{"compound": "α-AuSe", "space_group": "C2/m", "system": "r2SCAN structure, axes b < c < a", "method": "PBEsol + Boltzmann transport with a constant mean free path", "remark": "the same calculation in r2SCAN missed its lab check; without dispersion, so weakly bound layers or chains may lie too far apart; a component's sign depends on the scattering that is assumed; so anisotropic that a polycrystal's value can lie far from the mean; numerically unsure, as it hardly conducts in one direction", "direction-averaged ordinary low-field Hall coefficient RH at 295 K (negative for electrons) [×10⁻¹⁰ m³/C]": 13.4}
{"compound": "reaction Ti(N(CH3)2)CpN* → TiCpN* + N(CH3)2* on N/Ti-terminated TiN(100)", "method": "rev-vdW-DF2", "remark": "this method puts whole depositions too far uphill", "ΔEr (each adsorbed species calculated separately) [eV]": 1.38}
{"compound": "bare Mo(110) slab", "system": "reaction [C5H7O2]* + Mo(NtBu)2(NMe2)2 → NMe2* + [C5H7O2]Mo(NtBu)2(NMe2)* (Mo(NtBu)2(NMe2)2 = bis(tert-butylimido)bis(dimethylamido)molybdenum) at a full inhibitor layer of acetylacetone (enol) (bound by Hacac → C5H7O2* + ½ H2; 3.3 per nm²), less one molecule per cell,, 1.54 nm² cell, gas at 10 Pa", "method": "transition-state theory on rev-vdW-DF2//r²SCAN+rVV10", "remark": "not checked against measurements; from a constrained structure, not a true saddle; the product can fall back, so it assumes a further step that takes 1 s; with estimated vibrations", "log₁₀ of the net reaction rate per surface site (s⁻¹) at 150 °C, side reactions ignored": -24.4, "log₁₀ of the net reaction rate per surface site (s⁻¹) at 250 °C, side reactions ignored": -23.5, "log₁₀ of the net reaction rate per surface site (s⁻¹) at 350 °C, side reactions ignored": -22.8}
{"compound": "tetragonal Al₃Ti", "space_group": "I4/mmm", "system": "free-standing 1.93 nm thick (001) film, D022 structure, 9 atomic layers, both faces Al-terminated, 300 K, current along [110]", "method": "r2SCAN", "remark": "not checked against measurements", "conductance per unit width in the ballistic limit (Fermi energy shifted by -0.2 eV) [G₀/nm]": 9.36, "conductance per unit width in the ballistic limit (Fermi energy shifted by -0.1 eV) [G₀/nm]": 8.77, "conductance per unit width in the ballistic limit (Fermi energy shifted by +0.1 eV) [G₀/nm]": 8.25, "conductance per unit width in the ballistic limit (Fermi energy shifted by +0.2 eV) [G₀/nm]": 8.72}
{"compound": "rutile-type TiO₂ with 1 Si substituted for Ti per 8 formula units", "system": "(110) film at -2% biaxial strain, space group C2/m, the ideal rutile cell's axes a ≤ b", "method": "r²SCAN+rVV10", "remark": "not checked against measurements; for one orientation of the dopants", "a-axis length [Å]": 4.529, "unit-cell edge length b [Å]": 4.529, "c [Å]": 2.863, "volume per formula unit [Å3]": 29.34, "maximum lattice angle deviation from 90° [°]": 2.2}
{"compound": "gas-phase dissociative ionization e⁻ + AsH(vinyl) → AsH⁺ + C2H3 + 2 e⁻", "method": "ωB97M-V//ωB97X-D3(BJ)", "remark": "not checked against measurements", "0 K thermochemical threshold energy [eV]": 12.45}
{"compound": "monoclinic ScAl₇N₈", "space_group": "Cm", "system": "Pᵢ center, an ordered alloy", "method": "DD-RSH-CAM", "remark": "the guest may have taken a host atom's site; this charge state isn't settled", "shortest P–N bond length, q = +5 [Å]": 1.65, "shortest P–Al bond length, q = -3 [Å]": 2.21}
{"compound": "ring-opening reaction of cyclo[C(CH₃)(NCH₃)N(CH₃)SiH]* to adsorbed SiHC(CH₃)(NCH₃)₂ over Ir(111)", "method": "RPBE//rev-vdW-DF2", "remark": "a bond is so stretched that an adsorbate may be little more than its pieces; only an estimate, as no saddle converged; a reactant or product has no intact minimum; further bonds break past the saddle", "energy barrier for the surface reaction from the adsorbed initial state [eV]": 1.40}
{"compound": "gaseous PH2(OSiMe3)", "system": "name: (trimethylsiloxy)phosphine", "method": "ωB97M-V//ωB97X-D3(BJ)", "remark": "not checked against measurements; the ion is at best metastable", "adiabatic electron affinity Eea [eV]": -0.58, "anion VDE [eV]": 2.01}
{"compound": "surface reaction SiH₃SiH₂SiH₂_ads → SiH₂SiH₂_ads + SiH₃_ads on NiSi₂(111), Si termination", "method": "r²SCAN+rVV10//rev-vdW-DF2", "remark": "the same calculation in rev-vdW-DF2 missed its lab check", "energy barrier for the surface reaction from the adsorbed initial state [eV]": 0.86}
{"compound": "aqueous-phase oxidation of SiH₂(OH)-Si(SiH₃)₃ (a model cluster for silicon) by HO₂⁻ at the Si-Si bond", "system": "3 further explicit waters, etchant at 1 mol/L, multistep oxidation", "method": "ωB97M-V/C-PCM//B3LYP-D4", "remark": "this method missed its lab check", "Gibbs free energy of the reactant complex relative to the separated reactants at 25 °C [kJ mol⁻¹]": -17.4, "Gibbs free energy of the first transition state (Si-O bond formation) relative to the separated reactants at 25 °C [kJ mol⁻¹]": 13.5, "relative Gibbs energy of the intermediate adduct (25 °C, separated reactants taken as zero) [kJ mol⁻¹]": -11.2, "relative Gibbs energy of TS2 at 25 °C (forming Si–O, breaking Si–Si and O–O, separated reactants = 0) [kJ mol⁻¹]": 1.1, "ΔG of the product complex vs. separated reactants (25 °C) [kJ mol⁻¹]": -514.1}
{"compound": "RuHCl₂ → RuCl₂ + H (gas phase)", "method": "ωB97M-V//ωB97X-D3(BJ)", "remark": "not checked against measurements", "bond dissociation energy at 0 K [eV]": 2.25}
{"compound": "zinc-blende AlAs", "space_group": "F-43m", "system": "interstitial H", "method": "r²SCAN with HSE06 band edges", "maximum stable charge state [e]": 1, "lower end of the stable charge-state range [e]": -1}
{"compound": "reaction HF + Si(OH)₃(OP(O)(OH)₂) → P(O)F(OH)₂ + Si(OH)₄ in aqueous solution", "system": "undissociated molecules at 1 mol/L in pure water, no explicit solvent", "method": "ωB97M-V/SMD//B3LYP-D4", "remark": "checked against only a few measurements; the continuum hydrates HF too weakly", "G(products) − G(reactants) at 25 °C [kJ mol⁻¹]": -16.0, "electronic reaction energy [kJ mol⁻¹]": -3.5}
{"compound": "the reaction Al(CH3)F2* → AlF2* + CH3* on Al-terminated Al3Ta(110)", "method": "RPBE//rev-vdW-DF2", "energy barrier for the surface reaction from the adsorbed initial state [eV]": 0.97, "Ea,app (from the gas-phase reactant) [eV]": -0.45}
{"compound": "C-decorated Σ9 (221)[11̄0] symmetric tilt grain boundary in fcc Cu", "system": "interstitial, 1.3 solute atoms per nm²", "method": "PBEsol + Landauer transport", "remark": "the same calculation in r2SCAN missed its lab check on pure metals' clean boundaries", "solute-induced increase in specific grain boundary resistance [fΩ m²]": 0.071, "resistance–area product (RA) [fΩ m²]": 0.317, "mean electron reflection probability [%]": 26.5, "areal Landauer conductance [×10¹⁵ S/m²]": 0.8373}
{"compound": "an O vacancy in amorphous In-Ga-Zn oxide (In:Ga:Zn = 4:2:3)", "system": "168-atom sample no. 4", "method": "DD-PBE0 + transition-state theory with r²SCAN prefactors", "remark": "a learned potential made the glass; not checked against measurements", "base-10 logarithm of the defect diffusivity in cm²/s at 100 °C, Fermi energy at the conduction band edge, with trapping at charge 0": -18.9, "base-10 logarithm of the defect diffusivity in cm²/s at 200 °C, Fermi energy at the conduction band edge, with trapping at charge 0": -15.3, "base-10 logarithm of the defect diffusivity in cm²/s at 300 °C, Fermi energy at the conduction band edge, with trapping at charge 0": -13.0, "base-10 logarithm of the defect diffusivity in cm²/s at 400 °C, Fermi energy at the conduction band edge, with trapping at charge 0": -11.3}
{"compound": "amorphous gallium zinc oxide with an atomic Ga:Zn ratio of 1:1", "system": "Ga atom (neighbours O at 1.77, 1.88, 1.90 and 1.92 Å; nearest metal Ga at 2.79 Å; 2.38 Å from the defect) at an O vacancy holding two H (charge +1; as two H on metals; the missing O was bonded to 2 Ga and 1 Zn; nearest metals Ga at 2.0 Å, Zn at 2.0 Å, Ga at 2.4 Å, Zn at 3.1 Å and Ga at 3.2 Å)", "method": "HSE06 on r²SCAN geometries", "remark": "a learned potential made the glass; the structure isn't a minimum in HSE06; this form is never the stable one in HSE06", "local s spin magnetization inside the PAW sphere [electrons]": -0.001, "p component of the local spin magnetization in the PAW sphere [electrons]": 0.000, "d-projected spin population within the atomic PAW sphere [electrons]": 0.002}
{"compound": "aqueous [Ba(C2O4)(H2O)8]", "system": "tricapped trigonal prismatic, singlet, ligand bound by 1 carboxyl O; ligand, in any protonation state: oxalate", "method": "ωB97M-V/SMD//B3LYP-D4 with no outer waters", "ligand carboxyl O–Ba Wiberg bond order": 0.05, "highest Wiberg bond index (WBI) between Ba and a coordinated water molecule": 0.04}
{"compound": "SrF₂ surface with (111) orientation", "system": "reaction Sr(Me2amd)2* → Sr vacancy + Sr(Me2amd)2(g) (Me2amd = N,N'-dimethylacetamidinate) at a top Sr atom (originally bonded to 7 F), 1.29 nm² cell", "method": "r²SCAN+rVV10", "remark": "not checked against measurements", "etch product desorption energy [eV]": 4.96}
{"compound": "Σ3 (112)[11̄0] symmetric tilt CSL boundary in CsCl-type RhAl with Rh substituted by Ta", "system": "one solute atom per 0.87 nm²", "method": "RPBE", "remark": "not checked against measurements", "effect of solute on work of separation, per solute atom, Rice-Wang (positive = cohesion-enhancing, negative = embrittling), ground-state solute site on either fracture surface [eV]": 0.23}
{"compound": "the gas-phase dissociative electron attachment e⁻ + NO2 → NO + O⁻", "method": "ωB97M-V//ωB97X-D3(BJ)", "remark": "not checked against measurements", "0 K thermochemical threshold energy [eV]": 1.63}
{"compound": "Si(111), with one H on each top Si atom", "system": "etch step H2O2(g) → OH (on its neighbour Si) + OH (on the site's own Si), with the surface's Si-Si (the named bond) parted, which frees SiF3(OH) (the first reaction of H2O2 near the Si-Si back bond of (*Si)SiF3; once the site has reacted with 2 HF), 1.15 nm² cell", "method": "HSE06-D3(BJ)//r²SCAN+rVV10 with a ωB97M-V cluster correction", "remark": "not checked against measurements", "adsorption energy of the unreacted molecule (negative = exothermic) [eV]": -0.27, "ΔE_rxn (separated reactants → product) [eV]": -5.70}
{"compound": "gas-phase reaction Se(iPr)Cl → SeCl + iPr", "method": "r²SCAN-D4//PBE0-D3(BJ)", "bond dissociation energy at 298 K (as an enthalpy) [kJ mol⁻¹]": 229.1}
{"compound": "B-Ta₂O₅", "system": "Se_O center, on the 8f site with 2 Ta neighbours at a mean 1.92 Å", "method": "r2SCAN", "shortest Se–O bond length, q = +6 [Å]": 1.64, "off-center displacement of Se (charge state +6) [Å]": 1.49, "shortest Se–O bond length, q = +4 [Å]": 1.73, "off-center displacement of Se (charge state +4) [Å]": 1.35, "shortest Se–O bond length, q = +2 [Å]": 1.87, "off-center displacement of Se (charge state +2) [Å]": 0.80}
{"compound": "dissociative electron attachment to gas-phase GeBr₃I yielding GeBr₂I⁻ + Br", "method": "CCSD(T)//ωB97X-D3(BJ)", "remark": "not checked against measurements", "0 K thermochemical threshold energy [eV]": -0.81}
{"compound": "O vacancy occupied by a single H atom in amorphous In-Ga-Zn-O (In:Ga:Zn = 5:1:3)", "system": "charge -1, with H bonded to In at 1.74 Å, Zn at 1.98 Å, In at 2.34 Å, and 2.44 Å from the nearest O", "method": "r2SCAN", "remark": "a learned potential made the glass; this method's wavenumbers just missed their lab check", "highest harmonic vibrational frequency of H [1/cm]": 1702, "Bader charge on H [e]": -0.41}
{"compound": "an isolated pair of neutral Na and Nb atoms", "system": "lowest electronic state found, spin-unrestricted", "method": "scalar-relativistic MP2", "remark": "unlike r2SCAN's", "difference between the numbers of majority- and minority-spin electrons at 1.1 Å": 0.00}
{"compound": "exchange reaction SiF₄(g) + AlCl₃(g) → SiClF₃(g) + AlCl₂F(g)", "method": "transition-state theory with Eckart tunneling on r²SCAN-D4//ωB97X-D3(BJ)", "remark": "not checked against measurements", "common logarithm of the high-pressure limiting rate coefficient in cm³ molecule⁻¹ s⁻¹ at 100 °C": -17.1, "common logarithm of the high-pressure limiting rate coefficient in cm³ molecule⁻¹ s⁻¹ at 200 °C": -16.5, "common logarithm of the high-pressure limiting rate coefficient in cm³ molecule⁻¹ s⁻¹ at 300 °C": -16.0, "common logarithm of the high-pressure limiting rate coefficient in cm³ molecule⁻¹ s⁻¹ at 400 °C": -15.7}
{"compound": "amorphous indium gallium oxide with an atomic In:Ga ratio of 3:1", "system": "O atom (neighbours In at 2.15 Å (which has 5 O), In at 2.16 Å (5 O), In at 2.30 Å (6 O), In at 2.33 Å (6 O); 1.95 Å from the defect) at an O vacancy (charge +2; the missing O was bonded to 4 In; nearest metals In at 2.0 Å, In at 2.2 Å, In at 2.3 Å, In at 3.0 Å and Ga at 3.2 Å)", "method": "r²SCAN ΔSCF", "remark": "not checked against measurements; a learned potential made the glass; without the cell's charged background, about 0.2 eV higher per unit of positive charge", "core-electron binding energy shift ΔCEBE of O 1s from the O mean in the defect-free film [eV]": 0.32}
{"compound": "gas-phase ion-pair formation e⁻ + RhCp(CO)(SMe2) → RhCp(SMe2)⁻ + CO⁺ + e⁻", "method": "PBE0-D3(BJ)//ωB97X-D3(BJ)", "remark": "not checked against measurements", "0 K thermochemical threshold energy [eV]": 15.81}
{"compound": "rhombohedral Al₂O₃", "space_group": "R3̄c", "system": "corundum-type structure, in tension along [0001], other stresses relaxed", "method": "r2SCAN", "tensile modulus at low strain [GPa]": 465}